Computed values

At the rev-vdW-DF2 level, monoclinic Ge2 I6 Sr1 in C2/m, #12 shows a calculated smallest direct gap of 2.410 eV.